At the HSE level, the (100) SrMgSi surface (Pnma, no. 62) (film thickness 7.7 Å) shows a calculated Eg of 0.4 eV.
According to GW (G0W0@r²SCAN), a 2D sheet of CrSCl (P3m1, no. 156) (2-layer) has a calculated Eg of 2.7 eV.
At the HSE level, TiCoNiGa (F-43m, no. 216) shows a calculated Eg of 0.0 eV.
At the HSE level, a thin (010)-oriented layer of IrRhAl4 (slab thickness of about 7 Å, indexed in the ordered cell, Al atoms nearest the surface replaced with Co) shows a calculated Eg of 0.0 eV.